With r2SCAN shifted to the HSE06 gap + SOC, we obtain for rhombohedral Ca₃UO₆ [#148] an onset of direct absorption at 1 per μm of 4.51 eV, a computed onset above band gap of 0.71 eV, an onset of direct absorption at 10 per μm of 5.51 eV, a direct absorption at 589 nm of 0.00 per μm and an efficiency of an ideal solar cell 0.5 μm thick by direct absorption of 0.1 %.

Calculations on monoclinic U₂ClF₆ [#12] with r2SCAN+U yield a field gradient Vzz (Cl) of 9.42 ×10²¹ V/m², a field gradient's asymmetry (Cl) of 0.44, a quadrupole coupling size (Cl) of 18.6 MHz and a highest NQR line (Cl) of 9.60 MHz.

With DFT-r2SCAN, we obtain for cubic UIn₃ [#221] a mean Bader basin volume (U) of 24.0 Å³ and a mean Bader basin volume (In) of 25.1 Å³.

Calculations on monoclinic EuLu₂Te₄ [#10] with r2SCAN+rVV10 yield a formation energy of -1.66 eV/atom.

Calculations on BiCuIrO5 [Cc] with DFT-r2SCAN yield a magnetic moment of 0.00 μB/atom.

With DFT-r2SCAN, we obtain for hexagonal MgRh₂ [#194] a shear modulus of 57.5 GPa, a Young's modulus of 155 GPa, a Poisson ratio of 0.35, a density of 8.12 g/cm³, a hydrostatic bulk modulus of 169 GPa and a universal anisotropy index of 1.1.

With DFT-r2SCAN, we obtain for monoclinic MnGa₆ [#11] a formation energy of 0.00 eV/atom.

With DFT-r2SCAN, we obtain for tetragonal Ti₄CoSb₂ [#140] a quadrupole coupling size (Co) of 8.09 MHz, a highest NQR line (Co) of 1.73 MHz, a field gradient Vzz (Sb) of 6.16 ×10²¹ V/m², a field gradient's asymmetry (Sb) of 0.35, a quadrupole coupling size (Sb) of 80.9 MHz and a highest NQR line (Sb) of 23.7 MHz.

With DFT-r2SCAN, we obtain for triclinic CsPuBS₄ [#2] a magnetic moment of 0.00 μB/atom.

With DFT-r2SCAN, we obtain for cubic Co₃MnTe₄ [#215] a largest spin moment within a sphere of 3.93 μB.

Calculations on monoclinic Ba₂VO(PO₄)₂ [#15] with r2SCAN+U yield an electron effective mass of 44.00 m_e.

Calculations on triclinic RbKGeSe₃ [#2] with r2SCAN+rVV10 yield a volume of 32.2 Å³/atom.

Calculations on AgCu2SnTe4 [I-42m] with r2SCAN+rVV10 yield a permittivity at 633 nm (ε1) of 4.1 and a permittivity at 633 nm (ε2) of 5.0.

Calculations on tetragonal Sr₂Ni₄ZnAs₃ [#115] with DFT-r2SCAN yield a plasma frequency of 3.76 eV, a rms Fermi velocity of 4.08 ×10⁵ m/s, a resistivity times mean free path of 15.1 ×10⁻¹⁶ Ω m², a lowest plasma frequency of 2.78 eV, a highest plasma frequency of 4.16 eV and a resistivity times mean free path along best axis of 12.2 ×10⁻¹⁶ Ω m².

Calculations on KPdSb2 [R3m] with r2SCAN+rVV10 yield a mean Bader basin volume (K) of 23.6 Å³, a mean Bader basin volume (Pd) of 21.4 Å³ and a mean Bader basin volume (Sb) of 34.7 Å³.

Calculations on rhombohedral CaSc₂HfO₆ [#146] with DFT-r2SCAN yield a hole mass (in the ab plane) of 3.1 m_e and a hole mass (along c) of 4.5 m_e.